Calculated properties

Within rev-vdW-DF2, the reaction Ir(hfac)(CO)* → Ir(hfac)* + CO* on Ir(211) (hfac: hexafluoroacetylacetonate) is found to have a r(Ir···C) of the scissile bond in the transition structure of 2.34 Å, an abs(ν_imag) at the TS, rigid slab of 227 cm⁻¹, a q_Bader(ads) at the TS of -0.81 e and a ZPE correction to E_a,fwd of -0.02 eV.